Calculated properties

Mg2PbSiSb4 in I-4, -0.8% biaxial strain in the (001) plane; optB88-vdW; V/N 33.7 Å³ per atom
BaSiO3 in R-3m, +1.2% biaxial strain in the (11-20) plane; rigid-ion Morse (force field); V/N 12.5 Å³ per atom
F6GeLiRb in P312, #149; r2SCAN+D3(BJ)-ATM; V/N 15.2 Å³ per atom
Ba4Ag2AsP in P2/m; r2SCAN; V/N 39.4 Å³ per atom